Calculated properties

| formula | case | theory | remark | change in E_ads with respect to the pristine surface (positive = less strongly bound) [eV] |
|---|---|---|---|---|
| CH₂OH coadsorbed with acac on Mo(321) (acac preadsorbed at 1.8 nm⁻²) | 1.67 nm² cell, acac: acetylacetonate | rev-vdW-DF2 | this method missed its lab check on clean surfaces; the layer has a lower arrangement that the search missed; the clean surface's cell may differ in width | 0.06 |
| (CH₃)₂NNH₂ adsorbed on Ru(0001) precovered with 1.3 cod per nm² | 1.59 nm² cell, cod: 1,5-cyclooctadiene | rev-vdW-DF2 | this method missed its lab check on clean surfaces; the clean surface's cell may differ in width | 0.39 |
| SiH₂I₂ on Si-terminated C54 TiSi₂(111) with preadsorbed CH₃CH(CH₃)O (4.4 nm⁻²) | in-plane cell area 1.36 nm² | optB88-vdW//rev-vdW-DF2 | the same calculation in rev-vdW-DF2 missed its lab check on clean surfaces; the surface itself rearranges; the layer rearranges into a lower form than its reference; an adsorbed state may be short-lived; a pose with a barely broken bond is lower; it may split as it lands; the search may have missed a lower arrangement of the layer; it binds differently on the clean surface | 0.09 |
| Si₂H₆ on the Si-terminated (110) surface of Mo₃Si precovered with 7.4 Br/nm² | in-plane cell area 1.35 nm² | rev-vdW-DF2 | this method missed its lab check on clean surfaces; an adsorbate has partly split; it binds differently on the clean surface | 1.41 |
| SiH₂I on Ni/Si-terminated NiSi(111) with preadsorbed acac (1.9 nm⁻²) | 1.54 nm² cell, acac: acetylacetonate | r2SCAN+rVV10//rev-vdW-DF2 | the same calculation in rev-vdW-DF2 missed its lab check on clean surfaces; the clean surface's cell may differ in width | 0.14 |
| CH₃ on Ir(111) with 1.9 hfac nm⁻² preadsorbed | 1.61 nm² cell, hfac: hexafluoroacetylacetonate | r2SCAN+rVV10//rev-vdW-DF2 | the same calculation in rev-vdW-DF2 missed its lab check on clean surfaces; the clean surface's cell may differ in width | 0.11 |
| HCOOH(ad) on a Rh(211) slab preloaded with 1.7 C5H4Et groups per nm² | in-plane cell area 1.78 nm² | r2SCAN+rVV10//rev-vdW-DF2 | the same calculation in rev-vdW-DF2 missed its lab check on clean surfaces; the slab's lower magnetic state isn't used; the clean surface's cell may differ in width | 0.00 |
| SiH₃ on Co/Si-terminated CoSi(100) with preadsorbed acac (2.6 nm⁻²) | 1.56 nm² cell, acac: acetylacetonate | r2SCAN+rVV10//rev-vdW-DF2 | the same calculation in rev-vdW-DF2 missed its lab check on clean surfaces; the slab's lower magnetic state isn't used; the clean surface's cell may differ in width | 1.00 |
| CH3CH(CH2)CH3 adsorbed on Al-terminated θ-CuAl2(001) precovered with 2.7 (Cp) per nm² | 1.83 nm² cell | optB88-vdW//rev-vdW-DF2 | the same calculation in rev-vdW-DF2 missed its lab check on clean surfaces; the layer rearranges into a higher form than its reference, and a lower one may exist; the clean surface's cell may differ in width | 0.78 |